DFT results

Q: What does r2SCAN shifted to the HSE06 gap give for Pb2CdTeO6 (C2/c)?
A: The refractive index at 589 nm (at 3° from a) is 2.29, the refractive index at 589 nm (along b) is 2.30 and the refractive index at 589 nm (nearly perpendicular to the ab plane) is 2.31.

Q: What does r2SCAN+rVV10 shifted to the HSE06 gap give for Cs2LiYBi2 (Ibam)?
A: The refractive index at 589 nm (along a) is 3.42, the refractive index at 589 nm (along b) is 3.19 and the refractive index at 589 nm (along c) is 3.59.